Calculations on a C atom (in C3H6O; bonded to O and 2 C, and to C of the surface) of reacted acetone (turned into C4H9O (with CH3 from the slab, on Si)) on trimethylsilylated α-cristobalite SiO₂(101) (2.4 OSiMe3/nm², 2.4 OH/nm²) (coverage 0.61 per nm²) with PBEsol ΔSCF on r2SCAN+rVV10 geometries (remark: not checked against measurements; one of several forms of this termination; other products may be lower) yield a core-level C 1s binding-energy shift (relative to C bonded to O and 2 C in gaseous acetone) of -2.47 eV.
With r2SCAN on r2SCAN+rVV10 geometries, we obtain for an N atom (in C8H24N4Ta; bonded to 2 C and Ta, and to Ga of the surface) of the adsorbed product of the step Ta(NMe2)5 → Ta(NMe2)4* + NMe2* on bare amorphous InGaZnO4 (coverage 0.86 per nm²) (remark: one small patch, and a learned potential made the glass; the product may have lower forms) a Bader charge of N (ground state) of -1.27 e, a Bader charge of N (with the core hole, counting its charge) of -1.20 e and an adsorbate's gain of Bader electrons with the core hole (which overstates the charge transfer) of 0.26.
Calculations on the Ti-H pair (Ti on Mo's site and interstitial H) in Mo (space group Im3̄m, No. 229) (108-site supercell, 3.61 Å apart, sharing 1 host neighbour, H beside 4 Mo) with r2SCAN yield a shortest H-Mo distance of 1.83 Å.
Calculations on LaRh₂P₂ (space group P4/nmm, No. 129) with r2SCAN yield a lattice constant a of 4.202 Å and a lattice constant c of 9.605 Å.
Calculations on the perfect 60° dislocation in Ge (space group Fd-3m) (Burgers vector 1/2⟨110⟩, line along ⟨110⟩, glide plane (111), core structure: glide set, with a 5/7 ring and a single period, dipole array with cores 20 Å apart) with r2SCAN (remark: not checked against measurements; the cell has little or no gap, so it may not be converged) yield a line energy (core and elastic parts) of 1.014 eV/Å.
Calculations on a metal-ferroelectric-metal stack of (001)-oriented P4mm KNbO₃ and Al(001) electrodes at zero bias (17 cation planes thick, ending in NbO2, fcc Al strained to fit the film, abrupt single-domain model) with r2SCAN+rVV10 (remark: the same calculation in HSE06 missed its lab check; sensitive to the k-mesh; carriers spilled into the film in r2SCAN+rVV10, so barriers and fields reflect a pinned band edge, not the interface) yield an electron barrier (interface that the polarization points away from) of -0.35 eV, an electron barrier (interface that the polarization points toward) of -0.34 eV, a hole barrier (interface that the polarization points away from) of 2.33 eV and a hole barrier (interface that the polarization points toward) of 2.31 eV.
With HSE06, we obtain for Rh_{Si} in c-Si (net spin 1 μB at charge 0 and 0 μB at charge -1) (remark: such values missed their lab check) a relaxation energy (charge 0, from the geometry of charge -1) of 0.19 eV, a Huang Rhys factor (charge 0, from the geometry of charge -1) of 11, an effective phonon energy (charge 0, along the 0/-1 configuration coordinate) of 17 meV, a relaxation energy (charge -1, from the geometry of charge 0) of 0.19 eV, a Huang Rhys factor (charge -1, from the geometry of charge 0) of 11 and an effective phonon energy (charge -1, along the 0/-1 configuration coordinate) of 17 meV.
With HSE06 on r2SCAN+rVV10 geometries, we obtain for a free-standing (001) slab of nonpolar orthorhombic (Pbcn) HfO₂ with 6 cation layers (indexed on a 4.9 × 5.7 × 5.2 Å cell, with 1 H2O taken up on each face per 28 Å² cell) (remark: this method missed its lab check; sensitive to the arrangement of H; the k-mesh can miss a band edge) an ionisation energy (from the bulk band edge, mean of both faces) of 7.53 eV.
With CCSD(T)//ωB97X-D3(BJ), we obtain for gaseous AlFBr2 (name: dibromofluoroaluminium) a vertical ionization energy of 11.33 eV and an adiabatic ionization energy of 10.88 eV.
Calculations on a vacuum-separated ZrO₂ (112) slab containing 8 cation planes and constructed from the tetragonal structure (space group P42/nmc) (indexed on a 3.6 × 3.6 × 5.2 Å cell, with 1 × (3 O replaced by 2 N) on each face per 37 Å² cell) with r2SCAN+rVV10 (remark: not checked against measurements; it may have no barrier to the lower form; only metastable; the k-mesh can miss a band edge) yield an electron affinity (from the bulk band edge, face with the higher vacuum level) of 1.54 eV and an electron affinity (from the bulk band edge, face with the lower vacuum level) of 1.36 eV.
Calculations on gaseous GaF(NH2)⁻ (singlet, anion of: amidofluorogallium) with ωB97X-D3(BJ) yield a zero-point energy of 0.685 eV, a lowest harmonic wavenumber of 189 cm-1 and a highest harmonic wavenumber of 3641 cm-1.
With HISS, we obtain for interstitial Rh in β-Si3N4 (space group P63/m) (net spin 1 μB at charge +2 and 2 μB at charge +1) a mass-weighted displacement ΔQ between the charge states (+2/+1) of 1.60 amu^½ Å and a largest displacement of an atom between the charge states (+2/+1) of 0.18 Å.
With LAK + Boltzmann transport with a constant mean free path, we obtain for Mg2Ir5GeB2 (space group P4/mbm) (r2SCAN structure) (remark: not checked against measurements) a transverse orbital magnetoresistance Δρ/ρ (averaged over three axes, with field times mean free path at 100 T nm) of 3.6 %, a transverse orbital magnetoresistance Δρ/ρ (averaged over three axes, with field times mean free path at 1000 T nm) of 84 %, a longitudinal orbital magnetoresistance Δρ/ρ (averaged over three axes, with field times mean free path at 100 T nm) of 2.4 % and a longitudinal orbital magnetoresistance Δρ/ρ (averaged over three axes, with field times mean free path at 1000 T nm) of 45 %.
With RPBE on rescaled r2SCAN geometries, we obtain for the Cu-B pair (Cu on Al's site and interstitial B) in Al (space group Fm-3m) (108-site supercell, 2.11 Å apart, sharing no host neighbours, B beside 5 Al) (remark: not checked against measurements; takes r2SCAN's k-mesh correction, which is too large for this functional; may not be converged with the k-mesh) a binding energy (positive if they attract) of -0.019 eV.
With r2SCAN, we obtain for slip by 1/2[1-10] on (111) in CoSi₂ (space group Fm3̄m, No. 225) (between atomic planes 1.53 Å apart) (remark: not checked against measurements) a unstable stacking fault energy (relaxed only along the normal) of 1914 mJ/m², a fraction of the slip at the energy's maximum (relaxed only along the normal) of 0.5 and a greatest restoring stress (relaxed only along the normal) of 17.73 GPa.
Calculations on a single Co adatom on a 1-ML pseudomorphic Ru overlayer on Ta(110) with PBEsol (remark: it's partly embedded in the top layer; functionals disagree on its spin; the clean slab's structure differs between functionals; the added element's arrangement is assumed) yield a distance to the nearest Ru atom (at its lowest site) of 2.28 Å, a height above the clean surface's outermost atom (at its lowest site) of 0.86 Å, a Bader charge (at its lowest site) of -0.19 e and a magnitude of its Hirshfeld spin moment (at its lowest site) of 0.00 μB.
Calculations on a Si atom (bonded to 3 O at 1.61 to 1.69 Å and 1 Si at 2.39 Å; 2.6 Å into the amorphous SiO2 from the electrode's outer plane) in a stack of amorphous SiO₂ film with W(110) top and bottom electrodes and 1.8 × 10¹⁴ cm⁻² of extra oxygen with PBEsol ΔSCF on r2SCAN geometries (remark: atoms' shifts narrowly missed their lab check; one small model of the interface; the stack has a lower, rebuilt form; the shift's zero is unsure by a few tenths of an eV; the frozen core made Si's shifts 12% too large in test molecules) yield a core-level Si 2p binding-energy shift (relative to the mean line 3 to 5.5 Å from the metal in the amorphous SiO2) of -1.14 eV, an initial-state part of the Si 2p shift (relative to the mean line 3 to 5.5 Å from the metal in the amorphous SiO2) of -0.19 eV and a final-state (screening) part of the Si 2p shift (relative to the mean line 3 to 5.5 Å from the metal in the amorphous SiO2) of -0.95 eV.
Calculations on CH₂C(C)C(C)CH₂ on O-precovered Ru(0001) (11.8 O/nm²) (1.02 nm² cell) with rev-vdW-DF2 (remark: this method missed its lab check on clean surfaces) yield a formation energy (against CH4(g) and H2(g)) of 7.74 eV and a change in adsorption energy from the clean surface (positive if weaker) of 2.45 eV.
Calculations on Rh_{Si} in 3C-SiC (space group F4̄3m, No. 216) (charge +1) with r2SCAN yield a distance from Rh to C (the 4 nearest C) of 1.98 Å and a stretching force constant between Rh and C (the 4 nearest C) of 9.7 eV/Å².
Calculations on the reaction AlH3(N(CH3)3)* → AlH3* + N(CH3)3* on Al/Sc-terminated Al3Sc(111) precovered with 10.3 Sc per nm² (1.16 nm² cell) with RPBE//rev-vdW-DF2 (remark: further bonds break past the saddle) yield an energy of the transition state relative to the gas-phase reactant of -1.36 eV.
With PBEsol ΔSCF on HSE06 geometries, we obtain for the mean line of the regular Si atoms inside the amorphous Si4O5N2 in a stack of Si4O5N2 on Si(001) (remark: one small model of the interface; the frozen core made Si's shifts 12% too large in test molecules; includes this model's interface dipole) a core-level Si 2p binding-energy shift (relative to the mean line inside the Si) of 3.39 eV.
Calculations on an unsupported 5-cation-layer (100) slab cleaved from ferroelectric o-Hf₀.₅Zr₀.₅O₂ (Pca21) (polar axis c, Hf and Zr in alternate planes, bare) with r2SCAN+rVV10 (remark: not checked against measurements) yield a mean bond length of O bound to 2 cations (at the polarization's negative face) of 2.02 Å, a mean Bader charge of O bound to 2 cations (at the polarization's negative face) of -1.27 e, a mean bond length of O bound to 3 cations (at the polarization's negative face) of 2.08 Å, a mean Bader charge of O bound to 3 cations (at the polarization's negative face) of -1.31 e, a mean bond length of O bound to 4 cations (at the polarization's negative face) of 2.23 Å and a mean Bader charge of O bound to 4 cations (at the polarization's negative face) of -1.35 e.
Calculations on gas-phase I⁺ formation via e⁻ + CdI → Cd + I⁺ + 2e⁻ with B2GP-PLYP-D3(BJ)//ωB97X-D3(BJ) (remark: not checked against measurements) yield a thermochemical threshold energy at 0 K of 11.25 eV.
Calculations on adsorbed cyclic CH₂CH₂CHCHCH₂CHCHCH on the IrAl(110) surface exposing both Al and Ir with optB88-vdW//rev-vdW-DF2 (remark: the same calculation in rev-vdW-DF2 missed its lab check) yield a formation energy (against CH4(g) and H2(g)) of 7.09 eV.
Calculations on [Ti(NO₂)(OH)₃(H₂O)](aq) (octahedral, singlet, ligand bound by 2 O; ligand, in any protonation state: nitrite) with B3LYP-D4/C-PCM with 12 explicit outer waters yield a mean bond length from Ti to the ligand's O of 2.417 Å, a mean bond length from Ti to hydroxide of 1.812 Å, a mean bond length from Ti to water of 2.117 Å, a number of hydrogen bonds donated to the outer waters of 5 and a number of hydrogen bonds accepted from the outer waters of 4.
With rev-vdW-DF2, we obtain for HI adsorbed on Ni/Si-terminated NiSi(111) (remark: this method missed its lab check on binding energies; some starts fell apart, so it may be short-lived) a harmonic free energy of adsorption at 10 Pa (200 °C) of 0.66 eV, a harmonic free energy of adsorption at 10 Pa (300 °C) of 0.86 eV and a harmonic free energy of adsorption at 10 Pa (400 °C) of 1.07 eV.
Calculations on a Zn atom (bonded to 4 O at 1.90 to 2.22 Å) in amorphous In-Ga-Zn oxide (In:Ga:Zn = 1:1:2) (defect-free, quenched sample 1) with HSE06 on r2SCAN geometries (remark: such values missed their lab check; a learned potential made the glass; the sign means little, as η is near 1) yield a quadrupole coupling C_Q of ⁶⁷Zn of 29.6 MHz.
Calculations on the recoil ejection of H from the surface of initially bare Cu(111), then modified (added H: 18.2 per nm²) (kick along the outward normal to the H atom, which has 3 H-Cu bonds to the surface and is outermost, 0.66 nm² cell at 0 K) with r2SCAN molecular dynamics (remark: this method missed its lab check on differences between elements' cohesive energies) yield a threshold recoil energy of 2.42 eV and a ratio of the threshold recoil energy to the frozen-atom removal energy of 1.01.
With PBEsol, we obtain for Al-Zr divacancy in Al₃Zr (space group Pm3̄m, No. 221) (remark: the same calculation in r2SCAN missed its lab check on diffusion in compounds) an effective formation energy (stoichiometric crystal at 300 °C) of 1.50 eV.
With harmonic transition-state theory on rev-vdW-DF2, we obtain for C₂H₄* → 2 CH₂* on Si-terminated TaSi₂(101̄2) (remark: this method missed its lab check on barriers; the surface itself rearranges) a log10 of the forward rate constant in s⁻¹ (200 °C) of 4.0, a log10 of the forward rate constant in s⁻¹ (300 °C) of 5.7, a log10 of the forward rate constant in s⁻¹ (400 °C) of 6.9, a log10 of the backward rate constant in s⁻¹ (300 °C, per site at unit coverages) of 2.4 and a log10 of the reaction probability per collision from the gas (300 °C) of -2.6.
With TASK, we obtain for cubic Laves phase ZrMo₂ (remark: not checked against measurements) a Fermi surface area summed over both spins of 25.4 Å⁻², a mean Fermi velocity of 6.78 ×10⁵ m/s and a density of states at the Fermi level of 0.469 states/(eV atom).
With r2SCAN + a Boltzmann size-effect model, we obtain for cubic NbC ((111) top surface, current along [10-1], single crystal with fully diffuse surfaces) (remark: not checked against measurements; its bulk resistivity comes from a calculation that missed its lab check) a square-wire resistivity at 295 K (5 nm wide) of 38.9 μΩ cm, a square-wire resistivity at 295 K (10 nm wide) of 31.3 μΩ cm and a square-wire resistivity at 295 K (20 nm wide) of 27.8 μΩ cm.